Calculated properties

According to r²SCAN+D4, MoZrO2Cl4 (space group No. 12) has a max. atomic moment of 1.03 μ_B, a saturation magnetic polarisation Js of 0.00 T, an absolute value of the spin polarization at EF of 0.0 % and an energy gain of the FM state over the most stable alternative spin configuration of -5 meV per magnetic atom.

At the PBEsol+U+V level, O4-LiCoO2 (space group P63mc) (element: Co) shows a mean Hubbard parameter U from linear-response calculations of 8.35 eV, an average metal–ligand intersite Hubbard V from linear response of 1.08 eV and a d character of the VBM (PBEsol+U+V) of 9 %.

According to HSE, PON (space group No. 19) (remark: without LO-TO splitting) has an ω_max(Γ) of 1451 cm⁻¹.

At the Boltzmann equation in PET-MAD, on a structure that the potential relaxed and DFT didn't level, Ba3Ge4Te (space group No. 140) (temperature: 300) shows an average lattice thermal conductivity at 300 K from the Boltzmann transport equation with a machine-learned potential of 0.84 W/m-K, a lattice contribution to the thermal conductivity at 300 K, maximum over all directions (Boltzmann transport, machine-learnt potential) of 1.15 W/m-K, a lattice thermal conductivity along the least conductive direction at 300 K (BTE, machine-learned potential) of 0.69 W/m-K, a MLIP-based Boltzmann-transport lattice thermal conductivity anisotropy (highest/lowest direction) at 300 K of 1.68, an average lattice thermal conductivity without isotope scattering at 300 K from the Boltzmann transport equation with a machine-learned interatomic potential of 0.85 W/m-K and a mean relative phonon linewidth at 300 K (BTE, machine-learning potential) of 3.5 %.

At the GGA-PBEsol level, the Li-Pd-Ag compound LiPd2Ag2 (space group No. 166) (compare: mixture) shows a V_PBEsol of 14.97 Å³ per atom and a PBEsol formation enthalpy ΔHf at 0 K of -0.173 eV/atom.

At the r²SCAN level, BaY3Zn4Se2 (barium yttrium zinc selenide) (space group No. 166) shows a theoretical density of 5.75 g/cc, an energy above the convex hull of competing phases of 26 meV per atom, an E_coh per atom of 3.66 eV/atom and a DOS at the Fermi level of 0.41 per eV per atom.

At the r²SCAN+rVV10 level, NaAlS2 (space group I-42d) shows a total magnetic moment per atom of 0.00 μB/atom.

According to r²SCAN, of the electrons alone, at long wavelengths, Cs2SnP2 (cesium tin phosphide) (space group No. 72) has an optical anisotropy Δn of 0.481 and a real part of the refractive index of 2.309.